Within r²SCAN, rhombohedral SrCa$_{2}$Pd$_{9}$ (R-3m) is found to have a modulus of the calcium nuclear quadrupole coupling e²Qq/h of 0.561 MHz and a highest-frequency Ca NQR line of 0.120 MHz.
Within r2SCAN+rVV10, cubic Rb$_{4}$CaU$_{3}$S$_{12}$ (Im-3m) is found to have an atomic volume of 28 Å³ per atom.
Within r2SCAN+rVV10 shifted to the HSE06 gap, YbAl2Cl8 (I41/acd) is found to have a refractive index perpendicular to the c axis at 589 nm of 1.63 and a n$_{c}$(589 nm) of 1.62.
Within r²SCAN, tetragonal Ca$_{2}$RhCuN (P4/mmm) is found to have a ⟨V$_{Bader}$⟩(Ca) of 13.6 Å3, a ⟨V$_{Bader}$⟩(Rh) of 24.6 Å3, a ⟨V$_{Bader}$⟩(Cu) of 28.3 Å3 and a ⟨V$_{Bader}$⟩(N) of 12.5 Å3.
tetragonal Ag$_{2}$CuAsS$_{4}$ (I-4) was studied in HSE, where its calculated minimum direct band gap equals 1.34 eV and its calculated band-gap energy (incl. SOC) equals 1.30 eV.
rhombohedral ordered Cs$_{0.5}$Li$_{0.5}$PbBr$_{3}$ (R3) was studied in r2SCAN+rVV10, where its electric field gradient V$_{zz}$ at Cs equals 6.24 ×10²¹ V/m², its EFG asymmetry parameter η at the Cs site equals 0.00, its modulus of the cesium nuclear quadrupole coupling e²Qq/h equals 0.517 MHz, its highest-frequency Cs NQR line equals 0.111 MHz and its electric field gradient V$_{zz}$ at Li equals 0.00 ×10²¹ V/m².
orthorhombic Y$_{3}$GaSn$_{2}$ (Pnma) was studied in r²SCAN, where its ⟨q$_{Bader}$⟩(Y) equals 1.51 e, its ⟨q$_{Bader}$⟩(Ga) equals -1.16 e and its ⟨q$_{Bader}$⟩(Sn) equals -1.69 e.
rhombohedral Y$_{3}$In$_{3}$HfTe$_{8}$ (R-3m) was studied in r2SCAN+rVV10, where its ⟨V$_{Bader}$⟩(Y) equals 16.5 Å3, its ⟨V$_{Bader}$⟩(In) equals 29.0 Å3, its ⟨V$_{Bader}$⟩(Hf) equals 15.5 Å3 and its ⟨V$_{Bader}$⟩(Te) equals 43.9 Å3.
hexagonal Zr$_{3}$C$_{2}$As (P6$_{3}$/mmc) was studied in r²SCAN (remark: metallic, and in good metals electrons carry most of the heat), where its Wiedemann–Franz estimate of κ$_{e}$ at T = 300 K equals 26 W/(m K), its K/G equals 1.51, its v$_{l}$ equals 7.23 km/s, its shear wave velocity equals 4.28 km/s, its Debye sound velocity v$_{D}$ equals 4.74 km/s, its Debye temp. equals 569 K and its minimal lattice thermal conductivity (k$_{min}$) equals 1.4 W/(m K).
Within r2SCAN shifted to the HSE06 gap, NaSr2IrO6 (P21/c) is found to have a 589 nm refractive index for polarization 61° off the c-axis of 1.57, a refractive index for 589 nm light polarised parallel to the b-axis of 1.60 and a RI at 589 nm (vibration direction 26° from a) of 2.95.
Within r²SCAN, orthorhombic Zn$_{3}$Al$_{2}$ (Fddd) is found to have a Zn 3d PDOS at E$_{F}$ (states/eV/Zn atom) of 0.010 and an Al 3p PDOS at E$_{F}$ (states/eV/Al atom) of 0.29.
Within r²SCAN, trigonal Ca$_{2}$Ag$_{6}$In (P-3m1) is found to have an unscreened free-electron (Drude) plasma energy of 4.80 eV, a lowest of the three principal unscreened plasma energies of 4.39 eV, a lowest plasmon excitation energy of 3.76 eV, a transparency bandwidth above the plasmon resonance of 0.00 eV, a localised surface plasmon Q factor (−ε$_{1}$/ε$_{2}$) for 633 nm light of 1.5 and a fraction of incident sunlight absorbed by an opaque specimen of 22 %.
Within r2SCAN+rVV10, Tl₃Bi₃USe₈ (R-3m, No. 166) is found to have a magnetic moment per atom of 0.0 μB/atom.
Within r²SCAN, AgCuPu2O8 (P-1) is found to have an atomic volume of 13 Å³ per atom.
Within r²SCAN, cubic ScCuAuAl (F-43m) is found to have a 400–700 nm absorption cross section per volume of a sphere in water in the small-particle limit of 19 μm²/μm³ and a 700–1350 nm absorption cross section per volume of a sphere in water in the small-particle limit of 4.9 μm²/μm³.
Within r2SCAN+rVV10 shifted to the HSE06 gap, tetragonal Ba$_{2}$OTe (P4/nmm) is found to have a refractive index perpendicular to the c axis at 589 nm of 2.37 and a n$_{c}$(589 nm) of 2.28.
Within r2SCAN+U, monoclinic K$_{4}$Cr$_{2}$O$_{7}$ (C2) is found to have an electron m* (∥ b) of 18 mₑ and an effective electron mass at 3° to the c direction of 23 mₑ.
BiMgCrO5 (P21/c) was studied in HSE, where its calculated minimum direct band gap equals 1.84 eV and its calculated band-gap energy (incl. SOC) equals 1.84 eV.
Within r²SCAN, AmOBr (P4/nmm) is found to have a n(Br 4p) per atom summed over filled states of 5.3 and a DOS-weighted average of E − E$_{F}$ over occupied Br 4p states of -3.06 eV.
orthorhombic Sr$_{2}$SnS$_{4}$ (Pnma) was studied in r2SCAN+rVV10, where its energy spacing of the two uppermost valence bands equals 0.00 eV.
Within r²SCAN, cubic CaAu$_{5}$ (F-43m) is found to have an unscreened free-electron (Drude) plasma energy of 4.53 eV, a localised surface plasmon Q factor (−ε$_{1}$/ε$_{2}$) for 633 nm light of 0.48, a fraction of incident sunlight absorbed by an opaque specimen of 38 %, a daylight transmittance of a 10 nm film of 28 % and a mean ε2 over 800–2500 nm (interband only, no Drude term) of 33.
monoclinic Rb(NH$_{3}$)$_{2}$Se (C2/c) was studied in r2SCAN+rVV10, where its n(Rb 4p) per atom summed over filled states equals 6.0, its DOS-weighted average of E − E$_{F}$ over occupied Rb 4p states equals -11.68 eV, its n(N 2p) per atom summed over filled states equals 4.3, its DOS-weighted average of E − E$_{F}$ over occupied N 2p states equals -7.18 eV, its n(H 1s) per atom summed over filled states equals 0.5 and its DOS-weighted average of E − E$_{F}$ over occupied H 1s states equals -8.96 eV.
Within r²SCAN, orthorhombic CaMgAuAl (Amm2) is found to have a lightness in the CIE L*a*b* color space of 79, a CIELAB a* (+ red, − green) of 0.00, a colour coordinate b* of -3 and a colour coordinate C* (CIELAB) of 3.
monoclinic Na$_{2}$PaTe$_{3}$ (C2/m) was studied in r2SCAN+rVV10, where its largest sphere-integrated spin magnetisation equals 1.07 μ_B.